{"compound": "rutile tin dioxide", "space_group": "P42/mnm", "system": "biaxially strained by +2.25% in the (001) plane, cell otherwise fixed", "method": "PBEsol", "hole mass (harmonic mean over directions) [m_e]": 1.461, "energy relative to the unstrained cell [meV/atom]": 13.22, "mean in-plane stress, positive in tension [GPa]": 7.609}
{"compound": "Zn2CaAs2", "space_group": "P-3m1", "system": "at p = 6 GPa", "method": "r2SCAN", "hole mass (harmonic mean over directions) [m_e]": 0.187}
{"compound": "zinc-blende ZnS", "space_group": "F-43m", "method": "PBEsol", "hole mass (harmonic mean over directions) [m_e]": 0.355, "experiment": "hole mass 0.59 m_e (zincblende, 300 K)"}
{"compound": "GaInN2", "space_group": "P-4m2", "method": "PBEsol", "remark": "doubtful: the gap is so narrow that the bands may be inverted", "hole mass (harmonic mean over directions) [m_e]": 0.109}
{"compound": "Al2AsSb", "space_group": "P-4m2", "method": "RPBE", "hole mass (harmonic mean over directions) [m_e]": 0.202}
{"compound": "w-BN", "space_group": "P63mc", "method": "non-SCC DFTB (tight binding)", "hole mass (harmonic mean over directions) [m_e]": 0.801}
{"compound": "AgPN2", "space_group": "I-42d", "method": "r2SCAN", "hole mass (harmonic mean over directions) [m_e]": 1.302}
{"compound": "lithium iodide", "space_group": "Fm-3m", "system": "biaxially strained by +1.5% in the (001) plane, cell otherwise fixed", "method": "PBE", "hole mass (harmonic mean over directions) [m_e]": 0.826}
{"compound": "rutile MgF2", "space_group": "P42/mnm", "method": "PBEsol+D3", "hole mass (harmonic mean over directions) [m_e]": 2.916}
{"compound": "Sn2GeSi", "space_group": "P-4m2", "method": "r2SCAN", "remark": "doubtful: the gap is so narrow that the bands may be inverted", "hole mass (harmonic mean over directions) [m_e]": 0.043}
{"compound": "K2Te", "space_group": "Fm-3m", "system": "+2% biaxial strain in the (001) plane, other dimensions held", "method": "r2SCAN", "remark": "doubtful", "hole mass (harmonic mean over directions) [m_e]": 2.606}
{"compound": "ZnMgSSe", "space_group": "P3m1", "system": "at p = 3 GPa", "method": "PBEsol", "hole mass (harmonic mean over directions) [m_e]": 0.516}
{"compound": "cuprite cuprous oxide", "system": "at p = 16 GPa", "method": "PBEsol", "hole mass (harmonic mean over directions) [m_e]": 0.209, "elastic constant C11 [GPa]": 201.9, "elastic constant C12 [GPa]": 201.6, "elastic constant C44 [GPa]": -14.41, "experiment": "Cu2O (Pn-3m) at ambient pressure: hole mass 0.58 m_e (cyclotron resonance), C11 121 GPa, C12 100.3 GPa (pulse-echo); Cu2O (cubic, Pn-3m) at ambient pressure: C44 10.9 GPa"}
{"compound": "zinc-blende AlAs", "space_group": "F-43m", "method": "WC", "hole mass (harmonic mean over directions) [m_e]": 0.229}
{"compound": "Al2ScN3", "space_group": "I-4m2", "method": "optB88-vdW", "remark": "doubtful", "hole mass (harmonic mean over directions) [m_e]": 1.812}
{"compound": "cubic antiperovskite Ca3NSb", "system": "[001] axis strained uniaxially by +0.8%", "method": "LDA", "remark": "doubtful: the gap is so narrow that the bands may be inverted", "hole mass (harmonic mean over directions) [m_e]": 0.115}